- Sc₄RhPt₂Zn [R3̄m]: HSE12s calculated band gap Eg 0.0 eV